When tetragonal ordered CdSe0.5Te0.5 (I-42d) is calculated with PET-MAD-S 1.6 (machine-learned potential), the volume per atom is 32 Å³ per atom.

We ran N12-SX on the (11-20) surface of Ti3Pt2NiGe3 (P3m1) (6.2 Å film) and found that its theoretical band gap is 0.0 eV.

We ran LDA on the (11-20) surface of Ta2RuCoSi2 (R-3m) (7.8 Å film) (remark: doubtful: it includes the strain energy of another functional's geometry) and found that its surface energy per unit area is 2.2 J m⁻².

When cubic UNi4Al (F-43m) is calculated with mBEEF, the density of states N(E) averaged over approximately E_F ± 0.4 eV is 1.732 states/eV per atom.

When a neutral missing O atom (v(O)) in rhombohedral Ca2LaFeO6 (R-3) (simulation box of 40 atoms) is calculated with HSE06 (remark: not the ground state; doubtful), the theoretical largest energy gap near the Fermi level is 1.224 eV.

When a (100)-oriented surface of tetragonal LaFeSi3 (I4mm) (thickness t = 6.2 Å) is calculated with HSE06, the theoretical band gap is 0.0 eV.

When monoclinic NbTi2SnS8 (C2) is calculated with r2SCAN (remark: doubtful: it includes the strain energy of another functional's geometry), the ΔE_f is -1.1 eV atom⁻¹.

We ran HSE06 on MgYSc2O (P4/mmm) and found that its density of states N(E) averaged over approximately E_F ± 0.4 eV is 0.518 states/eV per atom.

We ran HISS on a neutral missing Bi atom (v(Bi)) (site 2 of 2) in tetragonal CsRbMg2Bi2 (P4mm) (simulation box of 48 atoms) and found that its highest spin magnetic moment among all atomic sites is 0.027 μ_B.

We ran PBEsol on a film with its surfaces parallel to the (110) planes of LaPt (approximately 13 Å thick, with Sm on the outermost La sites) and found that its density of states N(E) averaged over approximately E_F ± 0.2 eV is 2.210 states/eV per atom, its spin polarization P close to the Fermi level is 76.27 % and its highest spin magnetic moment among all atomic sites is 5.587 μ_B.

We ran r2SCAN+D3(BJ)-ATM on substitutional B on the C site (B(C)) (site 3 of 3) in orthorhombic Si6C5Ge (C222) (1 out of 20) and found that its theoretical electronic gap between occupied and empty levels is 0.000 eV.

When a (010)-oriented surface of orthorhombic SnSeTe (Pnma) (thickness t = 8.1 Å) is calculated with HSEsol, the valence band maximum below the vacuum level is 5.3 eV.

When cubic Ti4MnSe8 (F-43m) is calculated with PBEsol, the lowest zone-centre optic mode frequency (negative when imaginary) is 75.32 cm^-1.

When substitutional Ta on the Ti site (Ta(Ti)) (site 2 of 2) in hexagonal Ti4SnC2P (P-6m2) (1 out of 16) is calculated with PET-OMAD-S (machine-learned potential), the substitutional energy is 0.4 eV.

When hexagonal ZrCr6Ge6 (P6/mmm) is calculated with r2SCAN, the volume per atom is 14 Å³ per atom.

We ran r2SCAN+D3(BJ) on a neutral Re vacancy (site 2 of 2) in Mo3Re2S10 (Cm) (30-atom cell) and found that its average nearest-neighbor outward relaxation at the defect site is 0.030 Å and its largest atomic shift in the host crystal is 0.307 Å.

When a (110)-oriented surface of monoclinic Mg3Y4Ru2 (P2/m) (thickness t = 6.8 Å) is calculated with SG4 (remark: doubtful: it includes the strain energy of another functional's geometry), the surface energy per unit area is 1.2 J m⁻².

We ran WC on Th2S3-type titanium(III) oxide and found that its theoretical largest energy gap near the Fermi level is 1.173 eV and its theoretical electronic gap between occupied and empty levels is 0.241 eV. Experimentally, Ti2O3 (R-3c) has a band gap of 0.1 eV.

When the (100) surface of Au4In (I4/m) (13.2 Å film) is calculated with HSE06 (remark: doubtful: the cells may differ in a second way, such as a distortion that only some of them made, so their differences needn't come from the stated change), the work function φ is 4.5 eV.

We ran PBEsol+D3 on the (110) surface of Cs2GeBr6 (Fm-3m) (11.3 Å film) and found that its valence band maximum below the vacuum level is 6.2 eV.

We ran PBEsol+DMFT on a (110)-oriented surface of tetragonal TiNi8 (I4/mmm) (thickness t = 15.8 Å) and found that its theoretical band gap is 0.0 eV.

We ran r2SCAN+D4+SOC on orthorhombic In3P2As (Pmn2_1) and found that its electron effective mass m* is 0.05 m_e.

When trigonal In3AlN3P (P3m1) is calculated with r2SCAN+D4, the density of states N(E) averaged over approximately E_F ± 0.4 eV is 0.079 states/eV per atom.

When triclinic Hf2Ti4BiSb (P-1) is calculated with PBEsol, the volume per atom is 19 Å³ per atom.